{"compound": "β-gallium oxide", "system": "iridium-for-gallium substitution (IrGa), charge +2, spin 1, on the Ga site with 6 O at a mean 2.00 Å, about Cs symmetry, nucleus: Ga with 4 O at 1.81 to 1.94 Å, 3.39 Å from the atom with the most spin", "method": "DFT-HSE06", "quadrupole coupling eQVzz/h of ⁶⁹Ga [MHz]": 31.2, "field-gradient asymmetry η": 0.00, "net spin on the atom (in its Voronoi cell) [electrons]": 0.005, "net s spin on the atom (in its PAW sphere) [electrons]": 0.001, "net p spin on the atom (in its PAW sphere) [electrons]": 0.004, "net d spin on the atom (in its PAW sphere) [electrons]": 0.002}
{"compound": "trisilylamine adsorbed on amorphous HfO2 with 6.7 F per nm²", "system": "0.84 intact molecules per nm²", "method": "rev-vdW-DF2//r²SCAN+rVV10", "remark": "not checked against measurements; one small patch, and a learned potential made the glass; the surface is metastable, as it has a lower form", "adsorption energy (negative if bound) [eV]": -0.87}
{"compound": "vacancy-compensated Sc-doped Pca2₁ Hf0.25Zr0.75O2, Sc on 12.5% of cation sites and vacancies on 3.12% of O sites", "system": "fully relaxed (zero stress), one Zr21Hf7Sc4O62 SQS realization, single ferroelectric domain, Voigt axes 1 ∥ long lattice vector and 3 ∥ P counted from fluorite", "method": "DFT-r2SCAN", "remark": "not checked against measurements", "elastic constant C44 [GPa]": 67, "elastic constant C55 [GPa]": 52, "elastic constant C66 [GPa]": 86}
{"compound": "amorphous Ga-Zn oxide (Ga:Zn = 1:1)", "system": "O atom (bonded to 3 Ga at 1.83 to 1.92 Å), defect-free, quenched sample 8", "method": "r²SCAN with semicore states", "remark": "such values missed their lab check; a learned potential made the glass", "quadrupole coupling C_Q of ¹⁷O [MHz]": 5.17}
{"compound": "conversion of adsorbed O3 to adsorbed O2 plus adsorbed oxygen on Rh(111) covered beforehand by 1.3 hfac per nm²", "system": "1.57 nm² cell, hfac: hexafluoroacetylacetonate", "method": "harmonic transition-state theory on RPBE//rev-vdW-DF2", "remark": "no saddle, as the path falls straight to the products; may be too fast, as any rise to the separated fragments isn't counted; a reactant or product has no intact minimum", "log10 of the backward rate constant in s⁻¹ (300 °C, per site at unit coverages)": -6.7}
{"compound": "amorphous In-Ga-Zn oxide (In:Ga:Zn = 2:1:2)", "system": "In atom (neighbours O at 2.04, 2.06, 2.18, 2.19 and 2.22 Å; nearest metal Zn at 3.12 Å; 2.68 Å from the defect) at interstitial H (charge +1; as a hydroxyl; nearest metals Zn at 2.5 Å, In at 2.7 Å, Zn at 2.7 Å, In at 2.8 Å and In at 3.5 Å)", "method": "HSE06 on r²SCAN geometries", "remark": "such values missed their lab check, which had only other elements; a learned potential made the glass; includes a lasting rearrangement of the glass", "quadrupole coupling C_Q of ¹¹⁵In [MHz]": -236, "field-gradient asymmetry η": 0.28}
{"compound": "α-AlF3(01-12) at its fivefold-coordinated site", "system": "reaction Al* + F* + Htfac(g) → Al(tfac)* + HF(g) (tfac = trifluoroacetylacetonate) at a top Al atom (originally bonded to 5 F), surface unit cell of 1.92 nm²", "method": "ωB97M-V//r²SCAN+rVV10", "remark": "not checked against measurements", "reaction energy of the ligand's uptake [eV]": -1.49}
{"compound": "Ru(0001)-(2×2) with 0.25 ML of O in hcp sites", "system": "Pt atom (bonded to 4 C, and to 3 Ru of the surface) of intact adsorbed Pt(MeCp)Me3, 0.99 nm⁻² coverage", "method": "RPBE ΔSCF on r²SCAN+rVV10 geometries", "remark": "not checked against measurements; partly dissociated, with a bond stretched by over 18%; less sure for a transition metal in a compound", "core-level Pt 4f7/2 binding-energy shift (relative to Pt bonded to 8 C in gaseous Pt(MeCp)Me3, after adding the adsorbate-free surface's work function) [eV]": -1.55}
{"compound": "reaction [TiO(H3PO4)(H2O)4]²⁺ + H3PO4 ⇌ [Ti(H2PO4)(H3PO4)(OH)(H2O)3]²⁺ + H2O in aqueous solution", "system": "ligand, in any protonation state: phosphate", "method": "PBE0-D3(BJ)/SMD//B3LYP-D4 with 12 explicit outer waters", "remark": "not checked against measurements, and ωB97M-V/SMD's mean absolute error on binding constants is 2.5 log units", "log10 of the equilibrium constant at 25 °C": 1.6}
{"compound": "vacant O site near the boundary between non-crystalline Al2O3 and non-crystalline SiO2", "system": "1.2 Å into the a-Al2O3 from interface 1", "method": "TASK", "remark": "one site in one model; the defect moves or rebonds away from this site; the same calculation in HSE06 missed its lab check", "transition level above valence band of amorphous Al2O3 (0/-2) [eV]": 4.24}
{"compound": "In-Ga-Zn oxide (amorphous, 3:2:1 metal atomic ratio)", "system": "Ga atom (bonded to 5 O; 3.59 Å from the defect) at interstitial H (charge +1; as a hydroxyl; nearest metals Zn at 2.3 Å, In at 2.4 Å, In at 2.6 Å, In at 2.7 Å and In at 3.5 Å)", "method": "DFT-r2SCAN", "remark": "not checked against measurements; a learned potential made the glass; without the cell's charged background, about 0.2 eV higher per unit of positive charge; with the core hole its sign may differ", "initial-state Ga 1s binding-energy shift (relative to its element's mean in the defect-free film) [eV]": -0.08, "initial-state Ga 1s binding-energy shift (relative to the same atom without the defect) [eV]": 0.05}
{"compound": "Zn- and W-codoped o-ZrO2 (Pca2₁), Zn at 6.25% and W at 6.25% of the cation sublattice", "system": "fully relaxed at zero stress, one Zr28Zn2W2O64 special quasirandom structure, uniform switching path that exchanges the polar and spacer layers", "method": "HSE06 on r²SCAN+rVV10 geometries", "remark": "not checked against measurements; the band's highest image may be no saddle; may be too low, as this method's own top may lie elsewhere; another path to the same state is lower", "switching barrier [meV per formula unit]": 15.7}